When TiPdSi₂(110) surface (space group Pmc2₁, #26) (8.8 Å thick) is calculated with DFT-PBEsol, the density of states within about 0.2 eV of the Fermi level is 0.559 states/eV per atom.